Benchmark for UPdSn (P63mc)

Band gap
- calculated, r²SCAN: 0.00 eV
- experiment: 0 eV (GaGeLi type, a metal, no gap)